DFT results

LAK with a full core hole on r2SCAN geometries gives an O atom (neighbours Ga at 1.81 Å (which has 4 O), Ga at 1.90 Å (4 O), In at 2.14 Å (6 O)) in low-density amorphous InGaZnO4 (5.53 g/cm³) (melt-quench model no. 1, without defects, 1 eV smearing, energy calibration from the experimental ZnO peak position) (remark: not checked against measurements; a learned potential made the glass) an oxygen K-edge photoabsorption cross section at peak 1 of 4 of 0.88 Mb, an absolute height of the 2nd of 4 peaks in the oxygen K-edge absorption spectrum of 1.10 Mb, a σ_peak (O K-edge XAS, peak 3 of 4) of 0.72 Mb and a peak absorption cross section σ_peak at the oxygen K edge (4th peak out of 4) of 0.33 Mb.